Calculated properties

* α-quartz SiO2 (P3221), vanadium (V, which isn't a vacancy) on Si's site, charge 0, spin 1/2, about C2 symmetry, nucleus: O with 2 Si at 1.61 Å, 3.59 Å from the atom with the most spin, mean of 2 alike: HSE06 principal ¹⁷O hyperfine value (smallest in size) -0.62 MHz, principal ¹⁷O hyperfine value (middle in size) -0.70 MHz, principal ¹⁷O hyperfine value (largest in size) -1.54 MHz, core-polarization part of the isotropic ¹⁷O hyperfine coupling 0.07 MHz
* gaseous YCl3(OMe2)⁺, doublet, cation of: trichloro(dimethyl ether)yttrium: ωB97X-D3(BJ) shortest Y-Cl distance (center to ligand) 2.393 Å, longest Y-Cl distance (center to ligand) 2.542 Å, Y-O distance 2.229 Å, smallest Cl-Y-Cl angle 62 degrees, largest Cl-Y-Cl angle 129 degrees, smallest Cl-Y-O angle 109 degrees
* one added water molecule (whole or as two hydroxyls) in amorphous InGaZnO4 (cooled at 3 K/ps), Fermi level at the conduction band minimum, against water vapour: DD-PBE0 (remark: a learned potential made the glass; not checked against measurements, and a related check on crystals missed; without dispersion) standard deviation over sites beside voids of the formation energy (charge 0, as two hydroxyls) 0.30 eV, standard deviation over sites beside voids of the formation energy (charge 0, as a whole molecule) 0.19 eV
* unsupported 5-cation-layer HfO2 (101) slab cleaved from the monoclinic P21/c phase, bare: r²SCAN+rVV10 (remark: not checked against measurements) mean bond length of O bound to 2 cations (at the face with the lower vacuum level) 1.98 Å, mean Bader charge of O bound to 2 cations (at the face with the lower vacuum level) -1.26 e, mean bond length of O bound to 3 cations (at the face with the lower vacuum level) 2.11 Å, mean Bader charge of O bound to 3 cations (at the face with the lower vacuum level) -1.31 e, mean bond length of O bound to 4 cations (at the face with the lower vacuum level) 2.17 Å, mean Bader charge of O bound to 4 cations (at the face with the lower vacuum level) -1.35 e
* elementary step SiCl2OC(CH3)(CHC(CH3)(O))* → acac* + SiCl2* over the Ni/Si-terminated NiSi(111) slab, acac: acetylacetonate: RPBE//rev-vdW-DF2 (remark: not checked against measurements; the surface itself rearranges) reaction energy (each species adsorbed separately) -0.34 eV
* reaction RuOCl4(g) + e⁻ → RuOCl3⁺(g) + Cl(g) + 2e⁻: B2GP-PLYP-D3(BJ)//ωB97X-D3(BJ) (remark: not checked against measurements) thermochemical threshold energy at 0 K 11.44 eV
* alpha-Al2O3, point defect v_Al, charge -2, spin 1/2, about C1 symmetry, nucleus: O with 3 Al at 1.87 to 1.99 Å, with the most spin: r²SCAN on HSE06 geometries (remark: in a test radical the isotropic part was over 25% off the all-electron value) isotropic ¹⁷O hyperfine coupling a -91.4 MHz, axial ¹⁷O hyperfine coupling b (A∥ = a + 2b) -109 MHz
* diamond cubic Si (Fd-3m, no. 227), Ga_Si–C_i complex, net spin 1 μB at charge 0 and 0 μB at charge -1, in a metastable form at charge 0: HISS (remark: such values missed their lab check) relaxation energy (charge 0, from the geometry of charge -1) 0.14 eV, Huang Rhys factor (charge 0, from the geometry of charge -1) 4.7, effective phonon energy (charge 0, along the 0/-1 configuration coordinate) 29 meV, relaxation energy (charge -1, from the geometry of charge 0) 0.14 eV, Huang Rhys factor (charge -1, from the geometry of charge 0) 4.7, effective phonon energy (charge -1, along the 0/-1 configuration coordinate) 29 meV
* GaN (P6_3mc, no. 186), ordered alloy with In substituting for 1 of 6 Ga atoms, wurtzite structure, neutral Ga5InN6 cell of symmetry P31m, in shear on (10-10) along [-12-10], other stresses relaxed: HSE06 on r²SCAN geometries (remark: not checked against measurements; earlier instabilities weren't tested) ideal shear strength (estimated at r2SCAN's peak strain) 18.2 GPa
* a-Ta2O5 with an OH site density of 4.7 sites/nm², reaction Ru(tmm)(CO)3 → Ru(tmm)(CO)2* + CO (Ru(tmm)(CO)3 = tricarbonyl(trimethylenemethane)ruthenium) at a full inhibitor layer of acetic acid (bound by AcOH + OH* → C2H3O2* + H2O; 3.9 per nm²), less one molecule per cell,, 1.27 nm² cell, gas at 10 Pa: transition-state theory on rev-vdW-DF2//r²SCAN+rVV10 (remark: not checked against measurements; from a constrained structure, not a true saddle; one patch of a glass that a learned potential made; the slab has a lower form; with estimated vibrations) log10 of the rate constant of the reaction from the adsorbed state in s⁻¹ (250 °C) -6.8
* Ag (Fm-3m, no. 225), substitutional Mo on the Ag site at the (111) intrinsic stacking fault: RPBE on r²SCAN geometries (remark: not checked against measurements) segregation energy (on the site nearest the fault plane, negative if bound) 0.024 eV, segregation energy (on the lowest site near the fault, negative if bound) 0.002 eV
* (2×2) phase of fcc-site O on Ir(111) at 1/4 ML coverage, O atom (in C6H5CoO; bonded to C, and to Ir of the surface) of reacted CoCp(CO)2 (split into C6H5CoO (on Ir) and CO (on Ir)), coverage 0.98 per nm²: RPBE ΔSCF on r²SCAN+rVV10 geometries (remark: its lab check passed, but had no case like this; other products may be lower) core-level O 1s binding energy (from the Fermi level, calibrated to one measured line) 531.04 eV